Calculations on MgMn2GeO6 (R3) with MACE-MPA-0 (machine-learned potential) (remark: not the ground state; without LO-TO splitting) yield a highest zone-center phonon frequency of 583 cm⁻¹.
Calculations on Cu₂MoSe₄ (I-42m, tetragonal) (applied [100]–[001] shear of +1.2%) with HSE06 hybrid DFT yield a computed smallest direct gap of 1.809 eV and a median energy of the optical transitions of 4.184 eV.
Calculations on Ta₆S (P-1, triclinic) with HISS yield a density of states within about 0.4 eV of the Fermi level of 0.373 states/eV per atom.
With DFT (PBEsol), we obtain for V3Rh3Co2 (Immm) (at 4 GPa) a net magnetic moment of 0.08 μB per atom.
With SevenNet-0 (machine-learned potential), we obtain for Y2AsBi (P4/mmm) (remark: without LO-TO splitting) a highest zone-center phonon frequency of 147 cm⁻¹.
With DFT (PBEsol), we obtain for CrV₂MoN₄ (P3m1, trigonal) (ordering with P3m1 symmetry, 9% of pairs unlike) a density of states within about 0.4 eV of the Fermi level of 0.462 states/eV per atom.
Calculations on Hf₃MoC₄ (I4/mmm, tetragonal) with r2SCAN meta-GGA yield an elastic constant C33 of 554.2 GPa, an elastic constant C44 of 181.3 GPa, a Poisson's ratio (Hill average) of 0.200, a longitudinal speed of sound in a polycrystal of 6.708 km/s, a transverse speed of sound in a polycrystal of 4.107 km/s and an elastic Debye temperature of 592.0 K.
Calculations on ordered Ga₀.₆₂₅Al₀.₃₇₅As (Cm, monoclinic) (pressure: 4 GPa) with PBE0@PBE yield a computed smallest direct gap of 2.450 eV.